Relaxed structures from a DFT study of interstitial H in amorphous Sn-Zn oxide (Sn:Zn = 1:1)

They can include metastable forms and reference structures, such as a clean host or a free molecule. Learned potentials proposed many of the starting structures, and made any amorphous part.

A periodic cell (HO93Sn31Zn31, charge +1), relaxed in r2SCAN:
156
Lattice="12.5243 0 0 0 12.5243 0 0 0 12.5243" pbc="T T T"
Zn 4.838 5.585 0.026
Sn 11.844 5.903 0.019
Sn 6.06 1.92 0.148
Zn 1.091 10.452 0.115
O 7.848 3.075 0.185
O 0.984 6.941 0.21
Sn 4.158 8.804 0.341
Zn 8.251 11.445 0.324
O 9.793 0.257 0.433
O 6.151 8.905 0.455
O 4.036 1.242 0.552
O 1.559 2.251 0.948
O 10.88 7.483 0.905
O 5.249 3.711 1.028
Sn 3.259 3.293 1.173
O 4.015 6.99 1.255
Zn 2.339 0.415 1.364
O 12.262 4.833 1.612
Zn 2.024 6.312 1.624
Sn 12.348 2.907 1.791
Zn 11.694 9.05 1.754
O 10.231 2.62 1.956
Zn 8.482 3.71 1.968
Sn 9.065 7.319 1.957
O 0.765 10.037 1.976
O 7.847 10.849 2.147
O 6.397 1.62 2.162
Sn 10.222 0.651 2.343
O 9.28 5.425 2.324
Zn 6.373 9.527 2.301
O 4.28 9.622 2.272
O 12.24 0.877 2.416
O 2.498 4.64 2.417
O 7.238 7.747 2.747
O 10.848 11.296 2.707
O 9.998 8.89 2.779
O 3.724 2.412 3.045
O 2.318 12.051 3.04
Zn 6.857 12.503 2.961
Zn 4.072 7.615 3.146
O 2.143 7.452 3.176
Sn 0.339 11.516 3.235
Sn 5.687 3.068 3.473
O 8.705 0.365 3.581
O 7.55 3.835 3.679
Sn 9.201 10.474 3.678
O 0.414 3.194 3.777
Sn 3.776 10.948 3.887
O 5.737 11.22 3.862
Sn 2.622 3.765 4.249
Zn 8.989 5.052 4.32
O 4.572 4.483 4.472
O 0.055 9.873 4.519
O 9.121 7.013 4.616
Zn 12.44 4.972 4.73
O 12.126 7.014 4.69
O 5.155 7.501 4.684
Sn 1.243 8.226 4.685
Sn 7.178 7.665 4.793
O 7.804 9.575 4.831
O 2.951 9.469 4.883
Zn 12.237 1.858 5.118
O 0.173 12.434 5.087
O 5.875 2.031 5.183
O 1.773 5.228 5.268
O 9.963 11.412 5.297
Zn 9.027 0.633 5.547
O 10.603 4.951 5.611
O 3.67 12.118 5.586
Zn 6.523 10.806 5.667
O 10.342 1.945 5.846
O 2.577 2.386 5.764
Zn 4.272 1.391 6.014
Zn 5.115 5.567 5.965
Sn 10.617 7.137 6.02
O 7.001 6.175 6.116
Sn 11.655 10.792 6.106
Zn 3.983 8.352 6.232
Zn 1.904 12.148 6.188
O 7.358 12.468 6.238
Zn 6.972 2.872 6.48
O 0.082 3.193 6.55
O 10.598 9.111 6.503
O 1.855 7.821 6.553
O 5.612 9.387 6.66
Zn 2.086 5.898 7.045
Sn 10.682 3.507 7.138
O 0.929 10.555 7.1
O 3.994 6.555 7.28
O 8.597 3.725 7.416
O 5.931 4.325 7.45
O 9.235 6.752 7.501
Sn 1.717 2.589 7.631
O 1.128 0.666 7.691
O 11.923 7.146 7.738
Zn 0.744 8.551 7.936
Sn 7.559 5.622 8.044
O 7.869 10.365 7.952
O 11.151 11.374 8.036
O 3.783 2.089 8.119
Zn 9.668 9.82 8.11
O 6.556 1.762 8.192
Sn 7.223 12.324 8.208
O 1.794 4.446 8.322
Sn 6.187 9.355 8.556
O 11.293 2.297 8.781
O 10.91 4.784 8.814
O 6.303 7.161 8.856
Sn 0.63 11.564 8.884
Zn 10.638 0.512 8.952
Zn 8.285 2.481 9.031
O 4.131 8.908 9.008
O 8.767 0.559 9.146
Sn 5.305 3.19 9.067
Sn 10.497 6.742 9.131
O 5.7 11.406 9.124
Sn 4.266 6.794 9.282
O 2.586 11.888 9.538
O 9.934 8.648 9.583
O 1.142 9.595 9.575
O 4.226 4.769 9.738
Zn 3.398 1.103 9.82
O 7.041 4.037 9.768
O 8.62 6.087 9.892
O 2.304 6.609 9.865
O 1.871 2.407 10.156
Sn 3.092 10.109 10.225
Sn 2.207 4.527 10.334
O 12.057 12.454 10.341
Sn 11.288 3.55 10.407
O 6.893 9.374 10.421
O 9.333 2.94 10.582
O 5.037 2.017 10.764
O 11.579 7.207 10.854
O 0.3 4.7 11.022
Zn 1.147 7.715 10.983
Zn 6.117 11.185 11.087
O 4.801 7.327 11.235
Sn 8.254 4.632 11.296
Zn 0.763 1.273 11.475
Sn 6.85 7.724 11.506
Sn 10.248 8.761 11.568
O 9.294 10.54 11.551
O 4.395 10.544 11.668
Zn 10.917 11.63 11.702
O 10.238 4.873 11.849
O 2.361 9.09 11.877
O 11.691 2.336 12.059
O 6.838 5.802 12.146
O 6.801 0.085 12.203
H 3.788 0.991 12.174
O 3.085 4.586 12.16
O 11.768 9.903 12.244
Zn 9.649 2.06 12.31
O 1.611 12.238 12.287
O 8.646 7.829 12.449

A periodic cell (HO93Sn31Zn31, charge +1), relaxed in HSE06:
156
Lattice="12.5243 0 0 0 12.5243 0 0 0 12.5243" pbc="T T T"
Zn 4.832 5.585 0.002
Sn 11.836 5.891 0.005
Zn 1.081 10.433 0.114
Sn 6.068 1.947 0.157
O 7.87 3.068 0.22
O 0.961 6.931 0.218
Sn 4.142 8.813 0.344
Zn 8.264 11.468 0.299
O 9.818 0.255 0.427
O 6.124 8.913 0.47
O 4.026 1.295 0.551
O 10.866 7.471 0.879
O 1.574 2.264 0.995
O 5.246 3.725 0.96
Sn 3.272 3.307 1.183
O 4.004 7.009 1.243
Zn 2.358 0.412 1.322
O 12.247 4.813 1.583
Zn 2.023 6.32 1.63
Zn 11.683 9.045 1.731
Sn 12.368 2.904 1.811
Sn 9.067 7.315 1.921
O 10.258 2.603 1.952
Zn 8.498 3.707 1.99
O 0.748 10.037 1.976
O 7.861 10.86 2.139
O 6.373 1.647 2.179
Sn 10.24 0.636 2.329
O 9.273 5.44 2.335
Zn 6.372 9.548 2.306
O 4.263 9.633 2.261
O 12.241 0.871 2.435
O 2.512 4.644 2.428
O 7.26 7.748 2.722
O 10.853 11.288 2.703
O 9.986 8.879 2.756
Zn 6.87 12.514 2.942
O 2.318 12.031 3.007
O 3.761 2.455 3.058
Zn 4.063 7.646 3.146
O 2.14 7.444 3.2
Sn 0.342 11.513 3.228
Sn 5.705 3.065 3.527
O 8.724 0.383 3.555
O 7.547 3.849 3.685
Sn 9.205 10.459 3.652
O 0.416 3.199 3.781
O 5.723 11.229 3.836
Sn 3.769 10.958 3.875
Sn 2.642 3.779 4.254
Zn 9.006 5.069 4.325
O 4.587 4.483 4.506
O 0.073 9.879 4.523
O 9.136 7.029 4.635
O 12.144 7.021 4.72
O 5.185 7.535 4.672
Sn 7.198 7.659 4.749
Sn 1.249 8.237 4.692
Zn 12.449 4.963 4.764
O 7.792 9.57 4.79
O 2.963 9.47 4.862
Zn 12.225 1.862 5.12
O 0.162 12.426 5.076
O 5.883 2.061 5.236
O 1.783 5.211 5.283
O 9.965 11.385 5.263
Zn 9.039 0.612 5.523
O 10.606 4.956 5.635
Zn 6.518 10.799 5.649
O 3.655 12.132 5.554
O 2.581 2.403 5.759
O 10.331 1.951 5.86
Zn 4.268 1.393 6.031
Zn 5.127 5.581 5.986
Sn 10.634 7.147 6.025
O 7.015 6.166 6.068
Sn 11.652 10.793 6.094
Zn 3.999 8.373 6.233
Zn 1.895 12.149 6.18
O 7.371 12.448 6.238
O 1.861 7.833 6.548
O 10.617 9.115 6.506
Zn 6.969 2.887 6.554
O 0.072 3.186 6.561
O 5.591 9.433 6.693
Sn 10.674 3.501 7.149
Zn 2.1 5.903 7.051
O 0.919 10.567 7.09
O 4.001 6.56 7.287
O 8.602 3.738 7.464
O 9.248 6.779 7.487
Sn 1.721 2.6 7.613
O 5.989 4.37 7.566
O 1.155 0.675 7.698
O 11.905 7.157 7.747
Zn 0.737 8.553 7.926
Sn 7.584 5.675 7.979
O 7.868 10.358 7.976
O 11.156 11.375 8.013
O 3.775 2.112 8.12
Zn 9.668 9.792 8.114
O 6.523 1.74 8.193
Sn 7.225 12.317 8.195
O 1.806 4.436 8.324
Sn 6.184 9.365 8.572
O 11.282 2.305 8.779
O 10.946 4.784 8.8
O 6.307 7.181 8.812
Zn 10.632 0.515 8.935
Sn 0.63 11.563 8.867
O 4.135 8.896 9.028
O 8.758 0.554 9.124
Zn 8.257 2.466 9.092
Sn 5.295 3.157 9.123
Sn 10.489 6.713 9.128
O 5.715 11.412 9.122
Sn 4.287 6.781 9.282
O 2.572 11.857 9.536
O 9.869 8.589 9.593
O 1.137 9.603 9.558
O 4.226 4.761 9.745
Zn 3.358 1.085 9.795
O 8.592 5.945 9.799
O 2.327 6.592 9.861
O 6.984 3.783 9.994
O 1.859 2.412 10.158
Sn 3.073 10.084 10.216
Sn 2.207 4.515 10.332
O 12.05 12.436 10.312
Sn 11.294 3.555 10.397
O 6.862 9.371 10.438
O 9.374 2.933 10.607
O 4.966 1.95 10.783
O 11.565 7.201 10.839
O 0.296 4.713 11
Zn 1.161 7.672 10.989
Zn 6.063 11.23 11.086
O 4.812 7.314 11.229
Sn 8.244 4.597 11.304
Zn 0.748 1.269 11.46
Sn 6.83 7.749 11.54
O 9.307 10.526 11.548
Sn 10.243 8.746 11.554
O 4.365 10.526 11.659
Zn 10.93 11.609 11.693
O 10.223 4.908 11.817
O 2.357 9.076 11.868
O 11.716 2.36 12.048
H 3.837 1.195 12.132
O 6.865 5.824 12.122
O 6.783 0.103 12.227
O 3.059 4.579 12.161
O 11.76 9.873 12.231
Zn 9.696 2.08 12.338
O 1.553 12.23 12.291
O 8.639 7.844 12.441

A periodic cell (HO93Sn31Zn31, charge +1), relaxed in r2SCAN:
156
Lattice="12.5243 0 0 0 12.5243 0 0 0 12.5243" pbc="T T T"
Zn 4.856 5.526 0.096
Sn 11.801 5.878 0.075
Zn 1.058 10.381 0.118
Sn 6.033 1.884 0.158
O 7.834 3.088 0.172
O 3.967 1.425 0.287
O 0.957 6.895 0.288
Sn 4.166 8.711 0.319
Zn 8.221 11.423 0.317
O 9.753 0.257 0.425
O 6.154 8.82 0.435
O 10.861 7.508 0.899
O 1.497 2.163 0.959
Zn 2.573 0.289 1.08
Sn 3.239 3.175 1.183
O 5.24 3.763 1.241
O 4.001 6.923 1.273
O 12.23 4.809 1.67
Zn 2.023 6.233 1.663
Zn 11.638 9.074 1.793
Sn 12.365 2.886 1.87
Zn 8.553 3.745 1.914
Sn 9.039 7.326 1.919
O 10.247 2.613 2.019
O 0.756 9.991 1.977
O 6.406 1.61 2.13
O 7.821 10.823 2.136
O 4.288 9.541 2.239
Sn 10.201 0.638 2.332
O 9.363 5.451 2.293
Zn 6.38 9.483 2.257
O 12.213 0.856 2.434
O 2.437 4.527 2.412
O 10.841 11.276 2.689
O 7.228 7.709 2.751
O 9.954 8.875 2.806
O 2.358 12.01 2.828
Zn 6.827 12.509 2.96
O 3.742 2.359 3.154
O 2.166 7.359 3.226
Zn 4.094 7.521 3.154
Sn 0.365 11.532 3.18
Sn 5.724 3.205 3.321
O 8.689 0.316 3.574
O 7.592 3.919 3.607
Sn 9.172 10.488 3.67
O 0.428 3.169 3.839
Sn 3.742 10.87 3.758
O 5.694 11.218 3.825
Sn 2.656 3.785 4.282
Zn 9.066 5.045 4.28
O 4.587 4.569 4.405
O 0.057 9.872 4.488
Zn 12.461 4.979 4.707
O 9.121 6.983 4.657
O 12.123 7.013 4.691
O 5.165 7.535 4.697
Sn 1.239 8.217 4.678
Sn 7.194 7.66 4.795
O 7.781 9.579 4.832
O 2.918 9.463 4.854
O 5.966 2.062 4.981
O 0.204 12.417 5.056
Zn 12.248 1.831 5.162
Zn 4.273 1.318 5.314
O 1.772 5.213 5.315
O 9.949 11.411 5.291
O 3.605 12.087 5.417
Zn 9.009 0.635 5.541
O 10.659 4.935 5.621
Zn 6.47 10.806 5.634
O 2.739 2.431 5.834
O 10.353 1.923 5.857
Zn 5.096 5.596 5.96
Sn 10.63 7.123 6.041
Sn 11.643 10.777 6.064
O 6.958 6.264 6.194
Zn 3.956 8.357 6.226
Zn 1.899 12.097 6.151
O 7.321 12.47 6.207
Zn 6.915 2.869 6.411
O 10.589 9.105 6.5
O 0.144 3.092 6.625
O 1.845 7.83 6.56
O 5.525 9.455 6.681
Sn 10.716 3.489 7.146
Zn 2.056 5.896 7.099
O 0.906 10.551 7.088
O 3.971 6.574 7.299
O 8.607 3.735 7.358
O 5.884 4.314 7.36
O 9.257 6.738 7.527
O 1.23 0.619 7.705
Sn 1.849 2.557 7.682
O 11.949 7.167 7.764
Zn 0.753 8.598 7.942
O 7.831 10.382 7.948
O 11.133 11.412 7.99
O 6.543 1.8 8.133
Sn 7.561 5.623 8.053
Zn 9.625 9.819 8.085
Sn 7.163 12.35 8.18
O 1.776 4.424 8.378
O 3.693 2.093 8.517
Sn 6.146 9.377 8.556
O 11.247 2.286 8.798
O 10.907 4.788 8.827
H 3.393 12.224 8.822
O 6.291 7.183 8.906
Sn 0.551 11.613 8.851
Zn 10.561 0.514 8.953
Zn 8.275 2.506 8.955
Sn 5.295 3.239 9.007
O 4.088 8.939 9.049
O 8.701 0.565 9.144
O 5.652 11.424 9.116
Sn 10.517 6.754 9.154
Sn 4.239 6.809 9.298
O 7.064 4.189 9.626
O 10.008 8.689 9.566
O 1.171 9.774 9.573
O 2.81 12.031 9.58
O 4.217 4.804 9.748
O 2.269 6.614 9.873
O 8.632 6.19 9.959
Sn 3.074 10.133 10.298
O 12.008 12.468 10.327
O 1.799 2.452 10.386
Sn 11.273 3.549 10.419
Sn 2.19 4.534 10.388
O 6.861 9.393 10.418
O 9.278 2.967 10.537
Zn 3.483 1.485 10.604
O 5.341 2.211 10.785
O 11.589 7.211 10.886
O 0.269 4.724 11.064
Zn 1.138 7.618 11.062
Zn 6.087 11.172 11.089
O 4.776 7.322 11.242
Sn 8.236 4.639 11.263
Sn 6.852 7.687 11.428
O 9.268 10.531 11.539
Zn 0.687 1.259 11.579
Sn 10.238 8.761 11.566
O 4.375 10.521 11.735
Zn 10.878 11.629 11.694
O 10.214 4.857 11.865
O 2.343 9.023 11.873
O 11.598 2.314 12.04
O 6.808 5.778 12.127
O 1.625 12.114 12.104
O 6.766 0.039 12.217
O 3.131 4.529 12.193
Zn 9.578 2.04 12.258
O 11.73 9.922 12.262
O 8.628 7.822 12.424

A periodic cell (HO93Sn31Zn31, charge +1), relaxed in HSE06:
156
Lattice="12.5243 0 0 0 12.5243 0 0 0 12.5243" pbc="T T T"
Zn 4.851 5.539 0.105
Sn 11.79 5.858 0.061
Zn 1.056 10.387 0.114
Sn 6.036 1.894 0.172
O 7.826 3.097 0.17
O 3.964 1.458 0.302
O 0.938 6.869 0.285
Sn 4.154 8.722 0.316
Zn 8.225 11.441 0.305
O 9.763 0.26 0.416
O 6.135 8.83 0.443
O 10.849 7.491 0.876
O 1.493 2.196 1.001
Zn 2.542 0.334 1.107
Sn 3.238 3.2 1.198
O 5.234 3.772 1.262
O 3.987 6.948 1.268
O 12.214 4.788 1.646
Zn 2.013 6.25 1.675
Zn 11.638 9.066 1.76
Sn 12.379 2.891 1.93
Zn 8.568 3.751 1.909
Sn 9.043 7.328 1.901
O 10.269 2.598 1.999
O 0.741 10.002 1.974
O 6.388 1.614 2.133
O 7.833 10.831 2.137
O 4.275 9.555 2.227
Sn 10.215 0.629 2.312
O 9.355 5.467 2.297
Zn 6.383 9.493 2.263
O 2.436 4.537 2.428
O 12.212 0.856 2.462
O 7.252 7.715 2.748
O 10.846 11.274 2.681
O 9.955 8.87 2.783
O 2.348 11.992 2.838
Zn 6.841 12.515 2.968
O 3.741 2.378 3.163
O 2.154 7.361 3.247
Zn 4.078 7.562 3.159
Sn 0.359 11.524 3.183
Sn 5.73 3.212 3.321
O 8.715 0.326 3.555
O 7.588 3.926 3.591
Sn 9.181 10.475 3.648
Sn 3.739 10.867 3.755
O 5.685 11.216 3.814
O 0.432 3.176 3.867
Sn 2.679 3.803 4.29
Zn 9.069 5.056 4.279
O 4.602 4.565 4.409
O 0.079 9.872 4.496
O 9.131 6.989 4.674
O 12.135 7.017 4.732
O 5.191 7.543 4.686
Sn 1.243 8.218 4.696
Zn 12.474 4.977 4.762
Sn 7.211 7.656 4.784
O 2.94 9.444 4.836
O 7.785 9.572 4.805
O 5.965 2.067 4.97
O 0.195 12.404 5.053
Zn 12.245 1.826 5.187
Zn 4.26 1.321 5.269
O 1.791 5.203 5.333
O 9.962 11.381 5.262
O 3.594 12.089 5.393
Zn 9.032 0.61 5.524
O 10.662 4.935 5.638
Zn 6.48 10.797 5.624
O 2.754 2.451 5.837
O 10.351 1.928 5.868
Zn 5.116 5.607 5.962
Sn 10.631 7.122 6.055
Sn 11.649 10.769 6.058
Zn 1.895 12.099 6.147
O 6.974 6.272 6.191
Zn 3.978 8.361 6.231
O 7.335 12.46 6.215
Zn 6.89 2.862 6.425
O 10.61 9.101 6.505
O 0.144 3.086 6.649
O 1.851 7.835 6.562
O 5.534 9.468 6.7
Sn 10.71 3.488 7.148
Zn 2.079 5.895 7.111
O 0.909 10.556 7.081
O 3.98 6.574 7.307
O 8.608 3.744 7.363
O 5.889 4.319 7.369
O 9.258 6.733 7.526
O 1.249 0.629 7.709
Sn 1.868 2.56 7.671
O 11.93 7.163 7.769
Zn 0.738 8.587 7.935
Sn 7.567 5.62 8.049
O 7.836 10.377 7.966
O 11.153 11.41 7.965
O 6.535 1.794 8.145
Zn 9.635 9.81 8.087
Sn 7.168 12.342 8.176
O 1.792 4.408 8.387
O 3.691 2.111 8.552
Sn 6.16 9.37 8.562
O 11.205 2.296 8.793
O 10.914 4.79 8.816
Sn 0.574 11.602 8.835
H 3.341 12.223 8.848
Zn 10.574 0.504 8.934
Zn 8.277 2.501 8.948
O 6.294 7.18 8.891
Sn 5.302 3.246 9.013
O 4.103 8.913 9.041
O 8.707 0.559 9.112
O 5.667 11.421 9.108
Sn 10.508 6.743 9.152
Sn 4.26 6.793 9.3
O 7.055 4.199 9.618
O 9.997 8.67 9.571
O 1.16 9.748 9.557
O 2.74 11.949 9.559
O 4.216 4.8 9.748
O 8.64 6.16 9.934
O 2.29 6.604 9.884
Sn 3.062 10.073 10.267
O 12.014 12.432 10.296
O 1.808 2.472 10.424
Sn 11.253 3.557 10.402
Sn 2.183 4.539 10.392
O 6.845 9.381 10.424
O 9.259 2.982 10.533
Zn 3.501 1.581 10.67
O 5.362 2.247 10.81
O 11.57 7.195 10.88
O 0.256 4.725 11.043
Zn 1.13 7.596 11.066
Zn 6.05 11.187 11.082
Sn 8.226 4.639 11.247
O 4.779 7.331 11.241
Sn 6.835 7.703 11.456
Zn 0.668 1.263 11.566
Sn 10.235 8.743 11.559
O 9.277 10.51 11.555
O 4.347 10.496 11.701
Zn 10.887 11.606 11.682
O 10.2 4.854 11.857
O 2.336 9.018 11.868
O 11.583 2.307 11.972
O 6.812 5.788 12.105
O 6.743 0.044 12.226
O 3.135 4.524 12.191
O 11.731 9.89 12.246
O 1.576 12.146 12.159
Zn 9.594 2.059 12.258
O 8.619 7.827 12.422

A periodic cell (HO93Sn31Zn31, charge -1), relaxed in r2SCAN:
156
Lattice="12.5243 0 0 0 12.5243 0 0 0 12.5243" pbc="T T T"
Sn 11.839 5.86 0.005
Zn 4.859 5.493 0.088
Sn 5.967 1.827 0.172
O 7.788 3.071 0.153
O 0.991 6.909 0.196
Sn 4.246 8.713 0.278
Zn 8.364 11.484 0.274
O 6.228 8.837 0.403
O 9.831 0.316 0.511
Zn 1.184 10.049 0.455
O 4.01 1.347 0.627
O 0.536 11.866 0.85
Zn 2.305 0.325 0.922
O 10.86 7.367 0.944
O 1.437 2.222 0.977
Sn 3.249 3.144 1.21
O 4.036 6.929 1.23
O 5.237 3.785 1.264
O 12.266 4.852 1.639
Zn 2.038 6.245 1.603
O 10.218 2.692 1.932
Zn 8.46 3.742 1.904
Sn 9.032 7.32 1.9
Zn 11.721 8.811 1.871
Sn 12.362 2.953 1.965
O 6.477 1.651 2.145
O 7.883 10.852 2.1
Zn 6.421 9.527 2.235
O 4.322 9.551 2.185
O 9.278 5.44 2.301
O 0.869 9.568 2.311
Sn 10.19 0.733 2.42
O 2.48 4.544 2.388
O 10.855 11.331 2.646
O 7.233 7.737 2.739
O 2.37 11.98 2.746
O 12.118 1.07 2.815
O 9.965 8.881 2.761
Zn 6.853 12.508 2.908
Sn 0.371 11.507 3.015
Zn 4.124 7.524 3.122
O 3.742 2.391 3.246
O 2.232 7.213 3.268
Sn 5.715 3.212 3.352
O 8.676 0.332 3.61
O 7.583 3.915 3.644
Sn 9.23 10.504 3.649
Sn 3.764 10.922 3.698
O 5.731 11.206 3.775
O 0.474 3.307 3.88
Sn 2.651 3.847 4.295
Zn 9.054 5.063 4.288
O 4.599 4.613 4.416
Sn 1.235 8.321 4.504
O 0.001 9.924 4.526
O 9.128 7.019 4.643
O 12.111 7.076 4.62
Zn 12.467 5.071 4.723
O 5.188 7.571 4.672
Sn 7.203 7.688 4.791
O 2.958 9.48 4.751
O 7.817 9.606 4.804
O 5.942 2.08 5.02
O 0.278 12.403 5.033
Zn 12.298 1.812 5.103
Zn 4.206 1.38 5.307
O 1.771 5.26 5.317
O 9.982 11.433 5.291
O 3.632 12.109 5.371
Zn 9.023 0.636 5.567
O 10.648 4.972 5.61
Zn 6.488 10.826 5.602
O 10.348 1.965 5.752
O 2.692 2.484 5.851
Zn 5.108 5.601 5.979
Sn 10.644 7.175 6.018
Sn 11.703 10.859 6.087
O 6.976 6.243 6.161
Zn 3.95 8.397 6.167
Zn 1.943 12.157 6.17
O 7.327 12.482 6.214
O 1.846 7.887 6.424
Zn 6.889 2.853 6.453
O 10.644 9.145 6.519
O 0.116 3.1 6.618
O 5.575 9.448 6.649
Zn 2.067 5.993 7.045
Sn 10.704 3.467 7.1
O 0.97 10.561 7.111
O 3.993 6.622 7.27
O 8.597 3.725 7.361
O 5.889 4.315 7.41
O 9.246 6.749 7.501
O 1.197 0.655 7.689
Sn 1.798 2.603 7.724
O 11.946 7.142 7.726
Zn 0.759 8.588 7.843
O 7.889 10.373 7.917
Sn 7.564 5.598 8.04
O 11.196 11.403 8.05
Zn 9.708 9.876 8.103
O 6.575 1.782 8.188
Sn 7.205 12.331 8.185
O 1.839 4.534 8.297
O 3.721 2.104 8.429
Sn 6.21 9.367 8.529
O 11.162 2.244 8.773
O 10.895 4.779 8.783
O 6.328 7.17 8.875
Sn 0.678 11.579 8.883
Zn 8.33 2.468 8.957
O 4.164 8.905 8.999
O 8.764 0.532 9.118
Sn 5.295 3.193 9.075
Sn 10.5 6.75 9.119
O 5.72 11.388 9.125
Zn 10.645 0.422 9.186
Sn 4.275 6.803 9.27
O 9.968 8.677 9.563
O 1.161 9.529 9.566
O 2.607 11.855 9.577
O 7.049 4.136 9.674
O 4.248 4.812 9.752
O 8.622 6.147 9.934
O 2.323 6.655 9.911
O 1.678 2.551 10.036
Zn 3.306 1.188 10.183
Sn 3.094 10.068 10.208
Sn 2.199 4.586 10.328
Sn 11.269 3.543 10.359
O 6.961 9.38 10.391
O 12.171 12.393 10.431
O 9.279 2.945 10.552
O 5.126 2.091 10.819
O 11.562 7.187 10.847
O 0.272 4.73 11.008
Zn 1.077 7.752 10.962
Zn 6.127 11.157 11.089
O 4.839 7.33 11.211
Sn 8.239 4.605 11.273
Zn 0.746 1.395 11.443
Sn 6.913 7.676 11.402
Sn 10.298 8.797 11.543
H 2.213 0.519 11.624
O 9.583 10.653 11.614
O 4.408 10.493 11.654
O 10.225 4.84 11.837
O 11.63 2.305 11.928
O 2.402 9.051 11.897
O 6.848 5.789 12.15
O 6.808 0.016 12.228
O 3.129 4.456 12.155
Zn 11.333 11.601 12.163
Zn 9.634 2.069 12.297
O 8.684 7.872 12.4
O 11.902 9.641 12.355

A periodic cell (HO93Sn31Zn31, charge -1), relaxed in HSE06:
156
Lattice="12.5243 0 0 0 12.5243 0 0 0 12.5243" pbc="T T T"
O 7.773 3.082 0.148
Zn 4.854 5.501 0.104
Sn 5.958 1.833 0.178
O 0.974 6.888 0.204
Sn 4.238 8.717 0.28
Zn 8.363 11.501 0.274
O 6.211 8.836 0.417
O 9.833 0.321 0.504
Zn 1.171 10.049 0.453
O 4.002 1.376 0.628
Zn 2.279 0.358 0.943
O 10.849 7.352 0.921
O 0.524 11.867 0.852
O 1.433 2.239 1.01
Sn 3.243 3.159 1.209
O 4.023 6.947 1.231
O 5.223 3.795 1.279
O 12.249 4.827 1.616
Zn 2.033 6.254 1.62
Zn 11.716 8.796 1.849
O 10.235 2.677 1.917
Zn 8.468 3.743 1.9
Sn 9.032 7.318 1.879
Sn 12.371 2.952 2.003
O 6.452 1.656 2.143
O 7.891 10.859 2.112
Zn 6.423 9.534 2.244
O 4.313 9.559 2.18
O 9.27 5.453 2.302
O 0.845 9.576 2.301
Sn 10.203 0.722 2.401
O 2.475 4.543 2.397
O 10.856 11.325 2.646
O 7.257 7.739 2.736
O 9.96 8.868 2.747
O 2.358 11.952 2.746
O 12.113 1.066 2.819
Zn 6.861 12.522 2.924
Sn 0.365 11.493 3.006
Zn 4.103 7.567 3.133
O 3.742 2.407 3.25
Sn 5.713 3.218 3.349
O 2.215 7.231 3.28
O 8.697 0.352 3.591
O 7.571 3.926 3.625
Sn 9.234 10.486 3.632
Sn 3.757 10.917 3.696
O 5.717 11.209 3.769
O 0.476 3.306 3.897
Sn 2.664 3.855 4.298
Zn 9.056 5.07 4.283
O 4.605 4.606 4.426
Sn 1.24 8.313 4.541
O 0.03 9.918 4.533
O 9.136 7.019 4.662
O 12.121 7.077 4.665
O 5.214 7.583 4.665
O 2.976 9.462 4.739
Zn 12.476 5.063 4.768
Sn 7.219 7.68 4.779
O 7.814 9.596 4.782
O 5.938 2.087 5.011
O 0.26 12.388 5.025
Zn 12.291 1.808 5.125
Zn 4.192 1.385 5.269
O 1.787 5.256 5.321
O 9.987 11.403 5.262
O 3.612 12.114 5.342
Zn 9.043 0.614 5.548
O 10.651 4.968 5.625
Zn 6.493 10.817 5.597
O 10.347 1.966 5.774
O 2.694 2.499 5.85
Zn 5.128 5.608 5.984
Sn 10.643 7.173 6.034
Sn 11.703 10.848 6.075
O 6.987 6.261 6.168
Zn 3.975 8.404 6.176
Zn 1.93 12.156 6.159
O 7.342 12.47 6.224
O 1.855 7.892 6.439
Zn 6.858 2.848 6.471
O 10.654 9.142 6.519
O 0.115 3.093 6.643
O 5.573 9.472 6.681
Zn 2.1 5.989 7.046
Sn 10.701 3.471 7.104
O 0.964 10.565 7.105
O 4.008 6.631 7.284
O 8.603 3.736 7.372
O 5.903 4.327 7.427
O 9.252 6.745 7.503
O 1.223 0.66 7.695
Sn 1.813 2.609 7.722
O 11.929 7.154 7.736
Zn 0.752 8.588 7.847
O 7.889 10.368 7.94
Sn 7.57 5.598 8.041
O 11.21 11.405 8.022
Zn 9.712 9.861 8.104
O 6.572 1.777 8.197
Sn 7.213 12.327 8.183
O 1.856 4.53 8.297
O 3.733 2.129 8.432
Sn 6.213 9.37 8.546
O 11.131 2.261 8.769
O 10.912 4.785 8.774
O 6.33 7.172 8.876
Sn 0.694 11.578 8.866
Zn 8.332 2.465 8.956
O 4.174 8.901 9.026
Zn 10.653 0.425 9.146
O 8.766 0.527 9.103
Sn 5.302 3.201 9.088
Sn 10.496 6.741 9.12
O 5.741 11.393 9.126
Sn 4.289 6.8 9.28
O 9.963 8.66 9.572
O 1.171 9.543 9.556
O 2.609 11.841 9.585
O 7.041 4.134 9.679
O 4.247 4.814 9.75
O 8.633 6.109 9.905
O 2.338 6.644 9.917
O 1.688 2.559 10.016
Zn 3.312 1.194 10.172
Sn 3.086 10.057 10.209
Sn 11.253 3.556 10.346
Sn 2.2 4.582 10.322
O 6.945 9.372 10.404
O 12.173 12.37 10.397
O 9.27 2.957 10.554
O 5.137 2.099 10.827
O 11.552 7.173 10.842
O 0.27 4.725 10.992
Zn 1.087 7.725 10.978
Zn 6.098 11.176 11.089
O 4.84 7.333 11.22
Sn 8.231 4.602 11.261
Zn 0.73 1.39 11.392
Sn 6.894 7.691 11.427
Sn 10.296 8.779 11.541
H 2.201 0.533 11.624
O 9.585 10.626 11.644
O 4.394 10.478 11.652
O 10.218 4.841 11.826
O 11.626 2.3 11.87
O 2.401 9.051 11.897
O 3.124 4.447 12.147
O 6.856 5.799 12.129
Zn 11.332 11.582 12.144
O 6.792 0.023 12.239
Zn 9.654 2.087 12.3
O 11.902 9.618 12.331
O 8.676 7.87 12.395
Sn 11.834 5.842 12.519
